Simulation summary

Mn3Ge (manganese germanide) [No. 139], +0.5% biaxial strain in the (100) plane; r²SCAN (remark: not the ground state); cell volume per atom: 13.2 Å³ per atom
InGaP2 (indium gallium phosphide) [No. 65], at 1.5 GPa; N12; cell volume per atom: 23.0 Å³ per atom
Sb3O4Br [No. 123]; HSE06; cell volume per atom: 16.5 Å³ per atom
V3TaGe2C2 [No. 156]; MACE-MPA-0 (machine-learned potential); cell volume per atom: 12.4 Å³ per atom
LaLiOS [No. 129]; optB88-vdW; cell volume per atom: 17.8 Å³ per atom
InSnSb (indium tin antimonide) [No. 186]; mBEEF; cell volume per atom: 29.3 Å³ per atom
In2CuAgSe2S2 [No. 1]; r²SCAN; cell volume per atom: 24.5 Å³ per atom
TeSe3O8 [Ama2], -1% uniaxial strain along [010]; r²SCAN+D3(BJ); cell volume per atom: 15.0 Å³ per atom